DFT results

Within HISS, cubic ZrIrCoAl [F-43m] is found to have a density of electronic states g(E) within roughly 0.2 eV on either side of the Fermi level of 0.194 states/eV per atom, a degree of spin polarisation around E_F of 100 % and a largest local magnetic moment (spin contribution) of 1.668 μ_B.
hexagonal NbAs2 [P6422] was studied in v2-sregTM, where its density of electronic states g(E) within roughly 0.2 eV on either side of the Fermi level equals 0.531 states/eV per atom.
Within GGA-PBEsol, tetragonal NbW7 [P4/mmm] (remark: doubtful) is found to have a density of electronic states g(E) within roughly 0.2 eV on either side of the Fermi level of 0.371 states/eV per atom.
orthorhombic VHf2NbC4 [Pmmm] was studied in mBEEF, where its density of electronic states g(E) within roughly 0.2 eV on either side of the Fermi level equals 0.377 states/eV per atom.
rhombohedral ordered ScTe0.5S0.5 [R3m] was studied in r²SCAN (remark: doubtful: the average over energy may be far from the value at the Fermi level itself, and can even change the other way), where its density of electronic states g(E) within roughly 0.2 eV on either side of the Fermi level equals 0.224 states/eV per atom.
trigonal B3GaP4 [P3m1] was studied in GGA-PBEsol, where its density of electronic states g(E) within roughly 0.2 eV on either side of the Fermi level equals 0.110 states/eV per atom, its Voigt–Reuss–Hill shear modulus equals 95.84 GPa, its aggregate Young's modulus Y (VRH) equals 231.7 GPa, its stiffness matrix element C11 equals 244.8 GPa, its stiffness matrix element C12 equals 82.18 GPa and its stiffness matrix element C13 equals 42.14 GPa.
Within WC, Cd4Al [Immm] (remark: doubtful) is found to have a density of electronic states g(E) within roughly 0.2 eV on either side of the Fermi level of 0.327 states/eV per atom.
Within r²SCAN, cubic SrPbFeBiO6 [F-43m] (keeping the SrPbFeNbO6 lattice) is found to have a density of electronic states g(E) within roughly 0.2 eV on either side of the Fermi level of 0.057 states/eV per atom, a degree of spin polarisation around E_F of 49.25 % and a largest local magnetic moment (spin contribution) of 3.942 μ_B.
rhombohedral Sc4S [R-3m] was studied in r2SCAN+D3(BJ), where its density of electronic states g(E) within roughly 0.2 eV on either side of the Fermi level equals 1.211 states/eV per atom.
orthorhombic V2Ni [Fmmm] (-1% isotropic strain within the (010) plane) was studied in LDA, where its density of electronic states g(E) within roughly 0.2 eV on either side of the Fermi level equals 0.999 states/eV per atom, its average band velocity magnitude at E_F equals 3.344 10⁵ m/s, its E(ε) − E(0) equals 2.375 meV atom⁻¹ and its average in-plane stress (tensile positive) equals -3.484 GPa.
Within r²SCAN, Ni2AuSn2 [P3m1] (at 12 GPa) is found to have a density of electronic states g(E) within roughly 0.2 eV on either side of the Fermi level of 0.349 states/eV per atom.
Within HISS, Mn4Pt3Ni [P4/mmm] (on the lattice of Mn4Co3Ni) is found to have a density of electronic states g(E) within roughly 0.2 eV on either side of the Fermi level of 0.184 states/eV per atom, a degree of spin polarisation around E_F of 9.80 % and a largest local magnetic moment (spin contribution) of 4.410 μ_B.
ZrGeSb [P4/nmm] (-1% uniaxial strain along [001]) was studied in HISS, where its density of electronic states g(E) within roughly 0.2 eV on either side of the Fermi level equals 0.274 states/eV per atom, its E(ε) − E(0) equals 1.537 meV atom⁻¹ and its axial stress under uniaxial loading (tensile positive) equals -2.223 GPa.
Within HSE, monoclinic BaZnIn [C2/m] is found to have a density of electronic states g(E) within roughly 0.2 eV on either side of the Fermi level of 0.578 states/eV per atom.
Within GGA-PBEsol, orthorhombic TiV [Cmmm] (keeping the TiNb lattice) is found to have a density of electronic states g(E) within roughly 0.2 eV on either side of the Fermi level of 2.232 states/eV per atom, an average band velocity magnitude at E_F of 2.723 10⁵ m/s, a degree of spin polarisation around E_F of -8.03 % and a largest local magnetic moment (spin contribution) of 0.919 μ_B.
tetragonal ordered Ti0.25Zr0.75 [P4/mmm] (keeping the TiTa3 lattice) was studied in r²SCAN, where its density of electronic states g(E) within roughly 0.2 eV on either side of the Fermi level equals 1.278 states/eV per atom, its average band velocity magnitude at E_F equals 4.002 10⁵ m/s, its direction-averaged ω_p equals 6.473 eV, its basal-plane Drude plasma energy ħω_p equals 6.369 eV, its c-axis Drude plasma frequency equals 6.677 eV and its orientationally averaged ρλ figure of merit equals 6.050 10⁻¹⁶ Ω m².
rhombohedral TiVC2 [R3m] was studied in HSE, where its density of electronic states g(E) within roughly 0.2 eV on either side of the Fermi level equals 0.439 states/eV per atom and its average band velocity magnitude at E_F equals 3.344 10⁵ m/s.
L21 MnPd2In (+0.75% isotropic strain within the (001) plane) was studied in r2SCAN+SOC, where its density of electronic states g(E) within roughly 0.2 eV on either side of the Fermi level equals 0.420 states/eV per atom, its largest local magnetic moment (spin contribution) equals 4.188 μ_B and its magnitude of the largest atomic orbital magnetic moment equals 0.008 μ_B. Measurements on unstrained MnPd2In (cubic, Fm-3m) find an ordered moment of 4.3 μB (for Mn, 4.2 K).
Within r²SCAN, tetragonal TaAg [P4/mmm] is found to have a density of electronic states g(E) within roughly 0.2 eV on either side of the Fermi level of 0.812 states/eV per atom, an average band velocity magnitude at E_F of 5.818 10⁵ m/s, a direction-averaged ω_p of 6.972 eV, a basal-plane Drude plasma energy ħω_p of 7.737 eV, a c-axis Drude plasma frequency of 5.110 eV and an orientationally averaged ρλ figure of merit of 6.759 10⁻¹⁶ Ω m².
cubic CoPdSi [F-43m] (keeping the IrPdSi lattice) was studied in SOGGA, where its density of electronic states g(E) within roughly 0.2 eV on either side of the Fermi level equals 0.731 states/eV per atom, its average band velocity magnitude at E_F equals 3.828 10⁵ m/s and its largest local magnetic moment (spin contribution) equals 0.050 μ_B.
tetragonal BaAl3Si [I4mm] was studied in HSE, where its density of electronic states g(E) within roughly 0.2 eV on either side of the Fermi level equals 0.297 states/eV per atom.
Within optPBE-vdW, orthorhombic MoAl2 [Pmmn] (keeping the TiAl2 lattice) is found to have a density of electronic states g(E) within roughly 0.2 eV on either side of the Fermi level of 0.619 states/eV per atom.
Within HSE, Ta2Ru3 [I4/mmm] is found to have a density of electronic states g(E) within roughly 0.2 eV on either side of the Fermi level of 0.454 states/eV per atom.
Within HSE, tetragonal AgCuGa2 [I4/mmm] is found to have a density of electronic states g(E) within roughly 0.2 eV on either side of the Fermi level of 0.270 states/eV per atom and an average band velocity magnitude at E_F of 12.54 10⁵ m/s.